NaAgF₂ (P6₃/mmc, No. 194), neutral Na on the Ag site (Na_Ag), 32 atoms per supercell, pure elements as reference by SevenNet-0 (machine-learned potential) => E_form -3.30 eV